Relaxed structures from a DFT study of Al on Ti's site next to Y on Ti's site in TiO2 (I41/amd)

They can include metastable forms and reference structures, such as a clean host or a free molecule. Learned potentials proposed many of the starting structures, and made any amorphous part.

A periodic cell (AlO108Ti52Y, charge -2), relaxed in r2SCAN:
162
Lattice="-3.7774 7.5549 9.5809 -7.5549 3.7774 -9.5809 -13.221 -1.8887 4.7904" pbc="T T T"
Ti -9.46 3.78 -7.178
O -7.556 3.798 -6.772
O -11.331 3.805 -6.749
O -13.214 3.754 -5.187
O -9.445 3.765 -5.184
Ti -15.098 3.773 -4.778
Ti -7.561 3.784 -4.789
Ti -11.331 3.751 -4.707
O -18.863 1.891 -4.373
O -15.113 1.878 -4.368
O -11.334 1.858 -4.351
O -7.558 1.891 -4.381
O -3.789 1.895 -4.374
O -7.526 5.665 -4.384
O -11.334 5.545 -4.213
O -18.834 3.775 -2.807
O -15.089 3.768 -2.797
O -7.565 3.776 -2.799
O -11.344 3.692 -2.715
O -11.333 7.577 -2.505
Ti -18.884 1.891 -2.394
Ti -15.101 1.876 -2.382
Ti -11.347 1.9 -2.353
Ti -7.565 1.884 -2.395
Ti -3.776 1.889 -2.391
Ti -15.096 5.671 -2.401
Ti -7.567 5.676 -2.397
Ti -11.338 5.781 -2.306
O -13.239 1.837 -1.951
O -9.443 1.841 -1.972
O -16.995 1.878 -1.974
O -5.672 1.877 -1.997
O -9.432 5.636 -1.956
O -16.956 5.676 -1.987
O -13.232 5.641 -1.943
O -18.889 1.884 -0.406
O -15.118 1.884 -0.386
O -11.339 1.868 -0.37
O -7.557 1.863 -0.413
O -3.789 1.896 -0.404
O -18.85 5.672 -0.439
O -15.108 5.684 -0.387
O -7.553 5.705 -0.406
O -11.332 9.498 -0.404
O -11.331 5.637 -0.322
Ti -17.006 1.891 0.008
Ti -13.235 1.883 0.048
Ti -9.448 1.867 0.004
Ti -5.675 1.88 -0.013
Ti -1.893 1.888 -0.006
Ti -20.716 5.672 -0.038
Ti -16.976 5.677 -0.001
Ti -13.225 5.667 0.031
Ti -9.444 5.667 0.016
Ti -9.469 9.449 -0.007
Ti -13.196 9.451 -0.003
O -5.715 3.777 0.343
O -9.414 -0.012 0.413
O -5.64 -0.013 0.403
O -1.926 0.003 0.416
O -16.996 3.783 0.41
O -13.241 3.779 0.413
O -9.425 3.768 0.39
O -16.999 7.563 0.411
O -13.21 7.565 0.419
O -9.45 7.564 0.411
O -13.226 0.007 0.473
O -17.019 1.896 1.992
O -13.236 1.92 2.008
O -9.47 1.873 1.979
O -5.693 1.877 1.958
O -1.866 1.887 1.974
O -20.798 5.667 1.961
O -17.006 5.675 1.987
O -13.244 5.681 2
O -9.467 5.677 1.985
O -5.708 5.676 1.962
O -16.992 9.45 1.987
O -9.457 9.449 1.992
O -13.219 9.456 1.996
Ti -5.661 3.773 2.324
Ti -13.212 -0.051 2.448
Ti -9.431 -0.011 2.403
Ti -5.647 -0.01 2.401
Ti -17.005 3.784 2.393
Ti -13.223 3.762 2.399
Ti -9.442 3.769 2.357
Ti -20.852 7.553 2.399
Ti -17.024 7.565 2.399
Ti -13.24 7.557 2.398
Ti -9.448 7.56 2.393
O -3.777 3.794 2.572
O -7.627 3.775 2.715
O -15.125 0.035 2.821
O -11.309 0.039 2.828
O -7.543 0.004 2.812
O -18.897 3.798 2.794
O -15.128 3.799 2.8
O -11.358 3.796 2.794
O -22.68 7.583 2.799
O -18.894 7.562 2.807
O -15.117 7.568 2.808
O -11.34 7.565 2.807
O -7.56 7.555 2.805
O -5.815 3.766 4.237
O -13.212 -0.008 4.427
O -9.424 -0.024 4.388
O -17.01 3.767 4.38
O -13.228 3.79 4.387
O -9.467 3.782 4.353
O -20.788 7.541 4.373
O -17.006 7.562 4.381
O -13.228 7.552 4.388
O -9.449 7.566 4.38
Ti -11.316 -0.001 4.793
Ti -18.9 3.791 4.782
Ti -15.121 3.792 4.778
Ti -11.345 3.796 4.77
Ti -7.601 3.783 4.754
Y -3.771 3.837 4.823
Ti -15.119 7.548 4.8
Ti -18.9 7.554 4.771
Ti -11.339 7.561 4.783
Ti -7.56 7.556 4.791
O -15.079 1.89 5.139
O -11.305 1.895 5.176
O -7.573 1.882 5.2
O -18.867 5.678 5.197
O -15.131 5.664 5.187
O -11.331 5.676 5.186
O -7.563 5.672 5.188
O -3.78 5.855 5.433
O -15.079 3.783 6.751
O -11.285 3.794 6.755
O -7.523 3.779 6.751
O -18.893 7.545 6.783
O -15.126 7.514 6.782
O -11.328 7.553 6.77
O -7.545 7.561 6.775
Ti -15.086 1.893 7.116
Ti -11.308 1.897 7.144
Ti -18.878 5.671 7.197
Ti -15.105 5.674 7.202
Ti -11.297 5.667 7.184
Ti -7.469 5.662 7.185
Al -3.776 5.735 7.287
O -13.134 1.896 7.498
O -17.003 5.613 7.634
O -13.211 5.65 7.596
O -9.429 5.676 7.592
O -5.646 5.7 7.59
O -14.948 1.885 9.029
O -7.537 5.643 9.159
O -18.898 5.701 9.177
O -15.099 5.695 9.179
O -11.317 5.67 9.164
Ti -17.001 5.682 9.638
Ti -13.213 5.658 9.57
Ti -9.426 5.669 9.554
O -13.198 3.78 9.982
O -13.227 5.666 11.567
O -16.993 5.727 11.739
